rock-salt SnS (space group Fm-3m), -1% biaxial strain in the (001) plane / DFT (PBEsol) (remark: without LO-TO splitting) / maximum zone-center phonon frequency (no LO-TO splitting): 64 cm^-1